Calculated properties

formula & case & functional & remark & Si-C bond length in the transition state (breaking bond) [Å] & imaginary frequency of the transition state (magnitude, rigid slab) [1/cm] & net Bader charge of the adsorbate at the transition state [e] & ZPE correction to the forward barrier [eV] \\
\hline
SiH(CH$_{3}$)$_{3}$* dissociation into SiH(CH$_{3}$)$_{2}$* and CH$_{3}$* on O-precovered Ru(0001) (9.8 O/nm²) & lateral cell area: 1.02 nm² & rev-vdW-DF2 & the barrier may be too high, as the path starts above the reactants' lowest state; the layer rearranges into a higher form than its reference, and a lower one may exist; DFT didn't follow the whole path & 2.14 & 58 & 0.33 & 0.01 \\
the reaction cyclo[CH(SiH3)CHCHCHCH]* → (Cp)* + SiH3* on Mo/Si-terminated tetragonal MoSi2(110) & - & rev-vdW-DF2 & the barrier may be far too high, as the path may not begin at the reactant's lowest pose & 2.30 & 166 & -1.35 & -0.10 \\